DFT-HSE06 gives RbSnCl3 in R-3 a calculated largest eigenvalue gap in the neighborhood of the Fermi level of 4.682 eV and a calculated energy of the lowest unoccupied state relative to the highest occupied state of 4.682 eV.
PET-OMAD-S (machine-learned potential) gives Zr2AlSi2 in C2/c (remark: without LO-TO splitting) a maximum zone-center phonon frequency (no LO-TO splitting) of 424 1/cm.
DFT-HSE06 gives ScAgTiSe4 in Imma (remark: doubtful: it includes the strain energy of another functional's geometry) an enthalpy of formation of -1.27 eV atom⁻¹.
r2SCAN+SOC gives a Lu atom occupying an Y lattice site in Mg3Y3CuZnAl in P-6 (on 1 of 9 sublattice sites) (remark: doubtful: it includes the strain energy of another functional's geometry) a substitution energy E_sub of 0.17 eV.